an isolated pair of neutral In and Cs atoms (lowest electronic state found, classical scattering by the repulsive part of the potential, by centre-of-mass energy) was studied in scalar-relativistic MP2 (remark: not checked against measurements), where its diffusion cross-section Q⁽¹⁾ at E = 100 eV equals 5.94 Å², its diffusion cross-section Q⁽¹⁾ at E = 300 eV equals 3.74 Å², its diffusion cross-section Q⁽¹⁾ at E = 1000 eV equals 2.12 Å² and its diffusion cross-section Q⁽¹⁾ at E = 3000 eV equals 1.13 Å².
Within scalar-relativistic PBE0, a free pair of neutral germanium and rubidium atoms (vs. E<sub>cm</sub>, classical scattering on the repulsive part of V(r), lowest state found) (remark: not checked against measurements) is found to have a diffusion cross-section Q⁽¹⁾ at E = 100 eV of 4.42 Å², a diffusion cross-section Q⁽¹⁾ at E = 300 eV of 2.63 Å², a diffusion cross-section Q⁽¹⁾ at E = 1000 eV of 1.42 Å² and a diffusion cross-section Q⁽¹⁾ at E = 3000 eV of 0.747 Å².